{"compound": "La3SbO7", "space_group": "Cmcm", "method": "r2SCAN shifted to the HSE06 gap", "onset of direct absorption at 1 per μm [eV]": 5.25, "calculated onset above band gap [eV]": 0.63, "onset of direct absorption at 10 per μm [eV]": 5.83, "direct absorption at 589 nm [per μm]": 0.00, "efficiency of an ideal solar cell 0.5 μm thick by direct absorption [%]": 0.0}
{"compound": "TlLiI4", "space_group": "I-4", "method": "r2SCAN shifted to the HSE06 gap with spin–orbit coupling", "refractive index at 589 nm (across c)": 2.76, "refractive index at 589 nm (along c)": 2.81}
{"compound": "AuPt4Fe", "space_group": "P4/mmm", "method": "r2SCAN with spin–orbit coupling", "magnetic anisotropy constant [MJ/m³]": 2.83, "magnetic anisotropy energy [meV per magnetic atom]": 1.6, "magnetic anisotropy field [T]": 13, "magnetic hardness parameter": 3.55, "bound on the energy product [kJ/m³]": 56, "spin magnetisation [T]": 0.53}
{"compound": "LiTlNpF6", "space_group": "P-31c", "method": "HSE", "calculated least direct gap [eV]": 4.17}
{"compound": "Ga3Rh4Sc", "space_group": "R-3m", "method": "r²SCAN", "energy of formation [eV/atom]": -0.9}
{"compound": "Sr2CaBiO6", "space_group": "P21/c", "method": "r²SCAN", "states at the Fermi level per eV per atom of its element (Sr 4d)": 0.040, "states at the Fermi level per eV per atom of its element (Ca 3d)": 0.033, "states at the Fermi level per eV per atom of its element (Bi 6s)": 0.001, "states at the Fermi level per eV per atom of its element (Bi 6p)": 0.005, "states at the Fermi level per eV per atom of its element (O 2p)": 0.76}
{"compound": "Pd2SrGe", "space_group": "Pnma", "method": "r²SCAN", "colour CIELAB (L*)": 75, "colour CIELAB (a*)": -3, "colour CIELAB (b*)": 2, "colour CIELAB (C*)": 4}
{"compound": "FeYSb2", "space_group": "P4/nmm", "method": "r²SCAN", "magnetisation [T]": 0.39, "spin polarisation at Fermi level [%]": -49}